Q: What does DFT-HSE06 give for CsRbCd2P2 (space group P4mm)?
A: The lattice constant a is 4.542 Å, the lattice constant c is 8.511 Å, the density is 4.778 g/cm³, the mean distance to the nearest neighbour is 2.992 Å, the shortest distance from P to its first shell of neighbours is 2.728 Å and the longest distance from P to its first shell of neighbours is 2.743 Å.

Q: What does PET-OMat-S (machine-learned potential) give for Al5NAs4 (space group Imm2) (using the Ga5NAs4 cell parameters) (remark: without LO-TO splitting)?
A: The highest zone-center phonon frequency is 615 cm⁻¹.

Q: What does SCAN give for CrHfAs2 (space group P-3m1)?
A: The net magnetic moment is 0.0 μB per atom.

Q: What does DFT-r2SCAN give for FeCr2S4 (space group C2/m) (-2.4% biaxial strain parallel to (001), zero out-of-plane strain)?
A: The lowest optical phonon at the zone centre (negative if imaginary) is 149.7 cm⁻¹.